First-principles data

When the (10-10) surface of MgScCu2 (space group P63/mmc) (11.4 Å film) is calculated with r2SCAN meta-GGA, the density of states N(E) averaged over approximately EF ± 0.2 eV is 0.682 states/eV per atom.

We ran MS1 on a Ca1 Mg1 Y1 Zn1(110) slab (space group F-43m) (10.4 Å thick film) and found that its density of states N(E) averaged over approximately EF ± 0.2 eV is 0.793 states/eV per atom.

When the (10-10) surface of Sc6PtSe2 (space group P-62m) (6.5 Å film) is calculated with r2SCAN meta-GGA, the density of states N(E) averaged over approximately EF ± 0.2 eV is 1.212 states/eV per atom.

When an Ir5 Ta1(010) slab (space group Cmmm) (17.4 Å thick film) is calculated with DFT (PBEsol), the density of states N(E) averaged over approximately EF ± 0.2 eV is 0.810 states/eV per atom.

We ran HSE06 hybrid DFT on RuPtNi2Al4 (space group P4mm) and found that its density of states N(E) averaged over approximately EF ± 0.2 eV is 0.231 states/eV per atom.

When a rhombohedral CaC₆(10-10) slab (5.0 Å thick film) is calculated with v2-sregTM (remark: doubtful), the density of states N(E) averaged over approximately EF ± 0.2 eV is 0.262 states/eV per atom.

We ran HISS+SOC on the (110) surface of PtBi2 (space group Pnnm) (8.6 Å film) (remark: doubtful) and found that its density of states N(E) averaged over approximately EF ± 0.2 eV is 0.349 states/eV per atom.

We ran DFT-LDA on an Al1 Ir1 Mg1 Rh1(110) slab (space group F-43m) (8.5 Å thick film) (remark: doubtful) and found that its density of states N(E) averaged over approximately EF ± 0.2 eV is 0.611 states/eV per atom.